Formula & Symmetry & Method & d ln μ/d ln V of the magnetic moment μ & Bulk modulus [GPa] \\
\hline
C2H6NiO6 & P21/c, no. 14 & r²SCAN+U+rVV10 & 0.00 & 35.7 \\
MnFe5Al6 & Cmmm & r²SCAN & 0.89 & 133 \\
Hf6MnGa2 & P-62m & r²SCAN & 4.09 & 109 \\
VMoN2 & P63/mmc, no. 194 & r²SCAN & 4.38 & 288 \\
Ti2CoPdCu2Al2 & P-4m2 & r²SCAN & 1.44 & 157 \\
FeIr & C2/m, no. 12 & r²SCAN & 0.73 & 240 \\
Ti6MnGa2 & P-62m, no. 189 & r²SCAN & 6.14 & 100 \\
LaFe3Al9 & C2/m, no. 12 & r²SCAN & 1.48 & 105 \\